We ran PET-OMat-S (machine-learned potential) on P substituting for Se (site 2 of 2) in V2CrS4Se2 [P3m1] (1 in 8) (remark: doubtful: it includes the strain energy of another functional's geometry) and found that its substitution energy is 1.00 eV. We ran HSE on the (110) surface of MgLa2Zn [P4/mmm] (8.0 Å film) and found that its calculated band gap is 0.00 eV. We ran r2SCAN+D4 on mercury substituting for aluminum in delafossite silver aluminate [#166] (substituted fraction x = 1/7) and found that its net spin moment of the cell is 1 μB and its largest spin moment on one atom is 0.153 μB. We ran TM on silver substituting for zinc (next to 2 Pd and 10 Zn) in PdZn<sub>8</sub> [#139] (substituted fraction x = 1/24) (remark: doubtful: it includes the strain energy of another functional's geometry) and found that its substitution energy is -0.09 eV. When silver tetrabromomercurate (Ag<sub>2</sub>HgBr<sub>4</sub>) [#42] is calculated with M06, the calculated band gap is 3.05 eV. When the (010) surface of HfRhAs [Pnma] (7.8 Å film) is calculated with GGA-PBEsol, the surface energy is 2.13 J/m². When In<sub>6</sub>Ga<sub>6</sub>PN<sub>9</sub>As<sub>2</sub> [#156] (mid pair) is calculated with GGA-PBEsol, the interaction energy of the pair (negative for attraction) is -0.329 eV. We ran PET-OMat-S (machine-learned potential) on FeCoNi3 [I4mm] and found that its formation energy is -0.01 eV per atom.